amorphous indium gallium zinc oxide with an atomic ratio of In:Ga:Zn = 1:4:1, H atom (of a hydroxyl; nearest O at 0.983 and 1.90 Å; its O has Zn at 1.99 Å (which has 4 O), Ga at 2.04 Å (5 O), Zn at 2.17 Å (4 O)) at an O vacancy holding two H (charge +2; as one H on metal and a hydroxyl; the missing O was bonded to 1 In, 1 Ga and 1 Zn; nearest metals Ga at 2.1 Å, Zn at 2.2 Å, In at 2.7 Å, Ga at 2.8 Å and Zn at 3.1 Å) / HSE06 on r2SCAN geometries (remark: such values missed their lab check, which had only other elements; a learned potential made the glass) / ²H quadrupole coupling constant C_Q 0.244 MHz / electric-field-gradient (EFG) asymmetry η 0.03
gas-phase oxidative addition TaHCp2 + GeH4 → TaH2(GeH3)Cp2 / ωB97M-V//ωB97X-D3(BJ) (remark: this method missed its lab check on transition metals' reaction enthalpies; strong spin-orbit coupling is left out) / enthalpy change from reactants to products at 298 K -154.9 kJ mol⁻¹ / Gibbs free energy change for the reaction at 100 °C and 1 bar -93.7 kJ mol⁻¹ / Gibbs free energy change for the reaction at 200 °C and 1 bar -76.9 kJ mol⁻¹ / Gibbs free energy change for the reaction at 300 °C and 1 bar -60.1 kJ mol⁻¹ / Gibbs free energy change for the reaction at 400 °C and 1 bar -43.4 kJ mol⁻¹
HfI4 adsorbed on Hf/N-terminated HfN(100) / detailed balance with unit sticking on rev-vdW-DF2 (remark: this method missed its lab check on binding energies) / log10 k_des(200 °C) in s⁻¹ -31.9 / log10 k_des(300 °C) in s⁻¹ -23.2 / log10 k_des(400 °C) in s⁻¹ -17.1
short-circuited metal-ferroelectric-metal capacitor with (001)-oriented Pca21 Hf0.5Zr0.5O2 and RuAl(110) electrodes, 8 cation planes thick, ordered alloy, CsCl-type RuAl strained to fit the film, abrupt single-domain model, polarization counted from cubic fluorite, with 1/2 O removed and 1/2 N added for each outermost cation at its top interface, polarized toward the top interface / LDA on r2SCAN+rVV10 geometries (remark: the same calculation in HSE06 missed its lab check) / φBn at the interface where P points from the electrode into the film 1.32 eV / electron Schottky barrier height with polarization pointing toward the interface 1.36 eV / hole injection barrier at the electrode from which the polarization points away 2.67 eV / p-type SBH (polarization into the interface) 2.63 eV
rhodium (100) surface, bare before adsorption, with 10.5 × 10¹⁴ F atoms/cm² adsorbed, reaction F(g) → F(surface), 1.15 nm² cell / r2SCAN+rVV10 (remark: this method missed its lab check; its electronic state is in doubt) / integral reaction energy at this coverage, averaged from zero coverage -3.80 eV
perovskite SrZrO3 with 1 Sr replaced by Zn in a supercell of 8 formula units, stress-free, space group Pm, pseudocubic axes a ≤ b ≤ c / PBEsol (remark: the same calculation in PBEsol on the r2SCAN+rVV10 structure missed its lab check) / high-frequency dielectric constant along a 4.76 / high-frequency dielectric constant along b 4.66 / clamped-ion dielectric constant in the c direction 4.64
the reaction H2O* + F* → HF* + OH* on Ir(211) precovered with 12.8 F per nm², 1.09 nm² cell / harmonic transition-state theory on RPBE//rev-vdW-DF2 (remark: the layer rearranges into a higher form than its reference, and a lower one may exist) / common logarithm of the rate constant of the forward reaction in s⁻¹ per site, at 200 °C and unit coverages -1.7 / common logarithm of the rate constant of the forward reaction in s⁻¹ per site, at 300 °C and unit coverages 0.9 / common logarithm of the rate constant of the forward reaction in s⁻¹ per site, at 400 °C and unit coverages 2.7
cation-deficient wurtzite Zn0.67Mg0.33O with 4.17% of cation sites vacant to compensate Ge on 4.17% of cation sites, stress-free, one quasi-random Zn28Mg16Ge2O48 cell, single domain / PBEsol (remark: the same calculation in r2SCAN+rVV10 missed its lab check) / d33 18.7 pm/V / d31 -7.7 pm/V / d15 -10.8 pm/V / d33,f of a substrate-clamped film along the c axis 10.04 pm/V
OZn, Rh_Zn, charge +1, spin 1, about C3v symmetry / HSE06 / summed spin population Σρ(O) 0.51 electrons / summed spin population Σρ(Rh) 1.45 electrons / summed spin population Σρ(Zn) 0.04 electrons
alpha-Al2O3, Al_i, net spin 1 μB at charge 0 and 0 μB at charge -1, in a metastable form at charge -1 / HSE06 (remark: a lower electronic state was found; such values missed their lab check) / structural relaxation energy of the q = 0 state from the atomic positions of the q = -1 state 1.47 eV / mean number of phonons emitted (Huang–Rhys factor) on relaxing in charge state 0 from the charge -1 geometry 28 / ħω_eff, charge state q = 0, along the 0/-1 configuration coordinate 44 meV / structural relaxation energy of the q = -1 state from the atomic positions of the q = 0 state 1.48 eV / mean number of phonons emitted (Huang–Rhys factor) on relaxing in charge state -1 from the charge 0 geometry 27 / ħω_eff, charge state q = -1, along the 0/-1 configuration coordinate 48 meV
a-In-Sn-Zn-O (In:Sn:Zn = 1:1:1) containing an H_i defect, 150-atom sample no. 4 / HISS + transition-state theory with r2SCAN prefactors (remark: a learned potential made the glass; the activation energy is too high, to judge by measurements on In-Ga-Zn oxides) / effective activation energy of defect diffusion, charge state +1, 100 to 400 °C 1.37 eV / base-10 logarithm of the diffusivity prefactor D0 in cm²/s in the +1 charge state, 100–400 °C -1.2
fluorine substituting for oxygen in amorphous indium gallium zinc oxide (In:Ga:Zn = 1:3:6), at an O site originally bonded to Ga at 1.93 Å, Zn at 1.96 Å, Zn at 1.99 Å, Zn at 2.05 Å / r2SCAN (remark: a learned potential made the glass; not checked against measurements; one site in one model; includes a lasting rearrangement of the glass) / Fermi level, counted upwards from the conduction band minimum, at which the ion takes two electrons and parts into a neutral O vacancy and a distant ion (charge +1) 0.86 eV